{"compound": "reaction RuCp2* + O* → Ru(Cp)* + cyclo[CH(O)CHCHCHCH]* on Ru(0001)", "method": "optB88-vdW//rev-vdW-DF2", "remark": "this method puts whole depositions too far uphill", "ΔE_rxn (species adsorbed separately) [eV]": -0.84}